## CrCo2Zn [No. 225]
DFT-PBEsol results
formation energy from the elements: 0.1 eV atom⁻¹